DFT results

r2SCAN+rVV10 run on H2O2 on amorphous SiO2 with 4.1 OH/nm², adsorbed as the whole molecule, 0.69 per square nanometre (remark: one small patch, and a learned potential made the glass; the surface is metastable, as it has a lower form) finished: slab deformation energy = 0.07 eV, adsorbate deformation energy = 0.02 eV, interaction energy between the distorted adsorbate and distorted surface = -0.90 eV, dispersion component of the adsorption energy from the nonlocal correlation functional = -0.16 eV, change in zero-point energy upon adsorption = 0.07 eV, ω_max of the adsorbate (harmonic) = 3699 1/cm
r2SCAN+rVV10 run on WF6 on fluorinated monoclinic ZrO2(-111) with 18.0 F/nm², adsorbed as the whole molecule, 0.75 per square nanometre (remark: the surface is metastable, as it has a lower form) finished: slab deformation energy = 0.14 eV, adsorbate deformation energy = 0.07 eV, interaction energy between the distorted adsorbate and distorted surface = -0.72 eV, dispersion component of the adsorption energy from the nonlocal correlation functional = -0.33 eV
r2SCAN+rVV10 run on CF3COOH adsorbed on H-terminated Si(111), with one H on each top Si atom, adsorbed as the whole molecule, 0.87 per square nanometre (remark: at best metastable, as a reacted form is lower in r2SCAN+rVV10) finished: slab deformation energy = 0.01 eV, adsorbate deformation energy = 0.01 eV, interaction energy between the distorted adsorbate and distorted surface = -0.28 eV, dispersion component of the adsorption energy from the nonlocal correlation functional = -0.18 eV
r2SCAN+rVV10 run on Cr(CO)6 on clean Ge(100)-p(2×2) with buckled dimers, adsorbed as the whole molecule, 0.78 per square nanometre finished: slab deformation energy = 0.01 eV, adsorbate deformation energy = 0.01 eV, interaction energy between the distorted adsorbate and distorted surface = -0.50 eV, dispersion component of the adsorption energy from the nonlocal correlation functional = -0.37 eV